First-principles data

DFT-r2SCAN run on Ag4CdP12 (Pbcn, orthorhombic) finished: shear modulus G = 26 GPa, tensile modulus = 69 GPa
r²SCAN+rVV10 run on PbSn3O8 (1 2 0) surface (P2, monoclinic) finished: surface energy per unit area = 1.69 J m⁻²
AMSET without the carriers' screening of phonons (r²SCAN's bands fitted to HSE06's, with spin-orbit coupling) run on KSnSb (R-3m), temperature: 300, bands: hse06, carriers: electrons, doping: 19 finished: Seebeck coefficient calculated with AMSET at 300 K and an electron concentration of 10¹⁹ cm⁻³ = -273 uV/K, AMSET power factor at 300 K and optimal electron doping = 30.6 μW/(cm K²), AMSET-calculated best-axis power factor (PF) at 300 K, maximized over electron concentration = 37.1 μW/(cm K²), thermoelectric power factor (PF) anisotropy ratio, best/worst axis, with electron doping optimised for the best axis (AMSET, T = 300 K) = 2.1, peak n-type ZT at 300 K with an assumed lattice thermal conductivity = 0.60
r²SCAN+rVV10 run on KSiAs (P63mc, hexagonal) finished: shear modulus G = 28 GPa, tensile modulus = 69 GPa
r²SCAN+rVV10 run on K3NaMg2Si2O8 (0 1 2) surface (Pca21, orthorhombic) finished: surface energy per unit area = 0.91 J m⁻²
DFT-r2SCAN run on K3NaTa4O12 (R3m, rhombohedral) finished: mass density = 6.95 g/cm³, E_compound − E_competing phases = 7 meV atom⁻¹, cohesive energy of the solid = 6.39 eV per atom
r²SCAN, static, by perturbation theory run on BiMgSiF9 (R3c, rhombohedral) finished: static Kurtz–Perry coefficient d_KP = 0.69 pm/V, maximum co-polarised NLO coefficient d in the static limit = 1.04 pm/V
DFT-HSE06 run on Ba2Sn (P63/mmc, hexagonal) finished: mass density = 5.16 g/cm³, E_compound − E_competing phases = 47 meV atom⁻¹